DFT results

Compound, Space group, Case, Method, Remark, Surface energy per unit area [J m-2]
tetragonal BeGe2B2O8, No. 142, (110) surface plane, r²SCAN, may be polar, 1.52
orthorhombic Rb2HgCd2Te4, No. 23, (123) surface plane, r2SCAN+rVV10, -, 0.30
K3Gd3O5NH, Cmc21, (312) surface, r²SCAN, -, 0.82
rhombohedral K4B9C14N5, No. 146, (0001) surface plane, r²SCAN, may be polar, 0.46
orthorhombic NaSr2Y3Ag3Te9, No. 62, (001) surface plane, r²SCAN, -, 0.30
orthorhombic Na2Li3Fe5O10, No. 33, (110) surface plane, r2SCAN+U+rVV10, may be polar, 1.45
MgInSnAs3, Imm2, (015) surface, r2SCAN+rVV10, may be polar, 0.84
rhombohedral TlMg13Te7Se7, No. 146, (10-14) surface plane, r²SCAN, -, 0.47